Computed values

When Cd2Zn2Se3S (Fmm2) is calculated with Stillinger-Weber (force field), the V/N is 24.4 Å^3/atom. When the Al2InN3(11-20) surface (#156) (d_slab = 9.8 Å) is calculated with r²SCAN, the conduction band minimum below the vacuum level is 3.80 eV. When the CdCaAsBr(11-20) surface (#187) (d_slab = 7.2 Å) is calculated with HSE06, the calculated electronic band gap is 2.45 eV. When a 2D sheet of Zn3SiSe (#156) (1-layer slab) is calculated with r2SCAN+D3(BJ), the cleavage energy is 0.40 J/m2. When the (010) surface of La2PtAu (Amm2) (7.9 Å film) is calculated with optB88-vdW, the DOS near EF (about ±0.2 eV) is 0.762 states/eV per atom. When a neutral Te monovacancy (next to 2 Bi and 1 Sb) in a sheet of BiSbTe3 (20-atom supercell, elemental reference states) is calculated with PET-OMAD-S (machine-learned potential), the E_form is 1.25 eV. When the 6H-ZnS(10-10) surface (#186) (d_slab = 7.8 Å) is calculated with PBE, the average nearest-neighbor distance is 2.239 Å, the separation of the film's two opposite outermost atomic planes is 7.184 Å and the minimum atomic pair distance r_min is 2.100 Å. When SnGeSi6O16 (#5) is calculated with PBE+D3(BJ), the conduction-band effective mass is 0.88 m_e. When the c-BN(110) surface (d_slab = 9.0 Å) is calculated with PBE, the IP is 6.66 eV. When the Cd2HgS2Se(11-20) surface (#156) (d_slab = 8.4 Å) is calculated with Stillinger-Weber (force field), the surface energy γ is 0.78 J/m2. When a neutral W monovacancy (site 2 of 3) in ordered W0.75Mo0.25Se2 (#25) (supercell of 24 atoms) is calculated with PBE+D3(BJ), the mean outward relaxation of the nearest neighbours around the defect is -0.038 Å and the displacement d_max of the most displaced host atom is 0.052 Å. When a slab model of the (001) surface of CsI (~12 Å thick, outermost Cs replaced by Rb) is calculated with rSCAN, the conduction band minimum below the vacuum level is 1.66 eV. When a neutral O monovacancy (2-fold site) in SnHfSi2O8 (#119) (36-atom supercell, elemental reference states) is calculated with LDA (remark: doubtful: it includes the strain energy of another functional's geometry), the E_form is 6.24 eV. We ran LDA on Li3P (#191) and found that its conduction-band effective mass is 0.38 m_e. We ran PBEsol on the Mo2W(001) surface (#63) (d_slab = 11.1 Å) and found that its DOS near EF (about ±0.2 eV) is 0.751 states/eV per atom. When the B2 FeCo(110) surface (#221) (d_slab = 10.0 Å) is calculated with PBEsol (remark: doubtful: it includes the strain energy of another functional's geometry), the surface energy γ is 2.59 J/m2. We ran RPBE on Ga2ZnNa6 (#12) and found that its calculated electronic band gap is 0.00 eV. When Ni3Ir (#166) is calculated with r2SCAN+rVV10, the magnetic moment is 0.77 Bohr magnetons per atom. When the (10-10) surface of HfZr2N3 (P-3m1) (11.1 Å film) is calculated with PBEsol, the workfunction is 3.83 eV. When S substituting for P (next to 6 Os and 3 Zr) in ZrOsP (P31m) (1 in 9) is calculated with r²SCAN, the lattice parameter along the a axis is 6.407 Å, the unit cell dimension c is 3.899 Å, the ⟨dNN⟩ (dopant site, 9-fold coordination) is 2.585 Å and the ΔV/V (per-atom volumes) is 0.274 %. When the Pb2O3(010) surface (#14) (d_slab = 8.6 Å) is calculated with LDA, the IP is 5.54 eV. When Au substituting for Cd in CdS (R3m) (under -0.75% of biaxial strain in the (111) plane, 1 in 16) is calculated with PBEsol, the lattice parameter along the a axis is 4.094 Å, the unit cell dimension c is 10.09 Å, the ⟨dNN⟩ (dopant site, 4-fold coordination) is 2.451 Å and the ΔV/V (per-atom volumes) is -0.491 %. When RuZrSr2O6 (#87) is calculated with r²SCAN, the DOS near EF (about ±0.4 eV) is 0.232 states/eV per atom, the degree of spin polarisation around EF is -99.28 % and the largest local magnetic moment (spin contribution) is 1.128 μ_B. When LiCdSn (P63/mmc) is calculated with LAK, the DOS near EF (about ±0.4 eV) is 0.341 states/eV per atom. When GaAlIn3N2Sb3 (#8) is calculated with PBE, the V/N is 23.9 Å^3/atom. We ran vdW-DF-cx on VNbSe2S2 (P3m1) and found that its DOS near EF (about ±0.4 eV) is 0.603 states/eV per atom, its degree of spin polarisation around EF is 14.87 % and its largest local magnetic moment (spin contribution) is 0.806 μ_B. We ran PBE on the ZnGeAs2(11-20) surface (#160) (d_slab = 8.0 Å) (remark: doubtful: it includes the strain energy of another functional's geometry) and found that its surface energy γ is 0.45 J/m2. When ordered Hf0.5Ti0.5Se2 (#11) is calculated with PBE, the V/N is 22.3 Å^3/atom. When a neutral Si-on-Ti antisite defect (8-fold site) in D88 Ti5Si3 (supercell of 32 atoms) is calculated with PBEsol, the DOS near EF (about ±0.4 eV) is 0.715 states/eV per atom. When Sb on the Si site (site 2 of 5) in SiC (#156) (1 of 20 replaced) is calculated with PBEsol, the calculated widest band gap in the vicinity of the Fermi level is 1.621 eV and the calculated HOMO-LUMO energy gap ΔEHL is 0.000 eV. As measured, undoped SiC (phase not stated) has a band gap of 2.3 eV (298 K, one of two polymorphs). We ran r²SCAN on the SnSeS(110) surface (#74) (d_slab = 13.3 Å) and found that its IP is 6.05 eV. We ran PBEsol on the GaAl5N6(10-10) surface (#157) (d_slab = 4.7 Å) and found that its IP is 5.46 eV.